Simulation summary

- Mo2 N4 Ti1 V1 in P-6m2, superlattice period 1 + 1: PET-OMat-S (machine-learned potential) bulk modulus K 333 GPa